{"compound": "monoclinic HfO2", "space_group": "P21/c", "system": "C on O's site, on the O site with 3 Hf neighbours at a mean 2.08 Å, net spin 0 μB at charge +2 and 1 μB at charge +1, in a metastable form at charge +2", "method": "r2SCAN meta-GGA", "remark": "one charge is never the lowest (negative U); the spin is unsure; a lower electronic state was found; the host also self-traps holes; such barriers missed their lab check, and real ones can be far lower", "classical barrier for hole capture at charge state +1 (configuration-coordinate diagram) [eV]": 0.13, "Eb (Marcus), hole capture, q = +1 [eV]": 0.12}
{"compound": "beta-silicon nitride", "system": "C_Si-H_i complex, net magnetization 1 μB (q = 0), 0 μB (q = -1), metastable geometry for q = 0", "method": "HSE06 hybrid DFT", "remark": "it has rearranged away from the named sites; one charge is never the lowest (negative U); from an extrapolated curve; such barriers missed their lab check, and real ones can be far lower", "classical barrier for hole capture at charge state -1 (configuration-coordinate diagram) [eV]": 0.29}
{"compound": "4H-SiC", "space_group": "P63mc", "system": "O on C's site next to a vacancy of Si, on the hexagonal site of C and the quasi-cubic site of Si, net spin 2 μB at charge 0 and 1 μB at charge -1", "method": "HSE06 hybrid DFT", "remark": "from an extrapolated curve; such barriers missed their lab check, and real ones can be far lower", "classical electron capture barrier at charge 0 from the configuration coordinate diagram [eV]": 0.65}
{"compound": "diamond cubic silicon", "space_group": "Fd-3m, #227", "system": "Pt_Si-Na_i complex, spin state with total moment 1 μB for defect charge +2 and 0 μB for defect charge +1", "method": "HISS", "remark": "the spin is unsure; the pair isn't bound at some charges; the carrier changes its orbital on the way; such barriers missed their lab check, and real ones can be far lower", "classical barrier for hole capture at charge state +1 (configuration-coordinate diagram) [eV]": 0.01, "Eb (Marcus), hole capture, q = +1 [eV]": 0.01}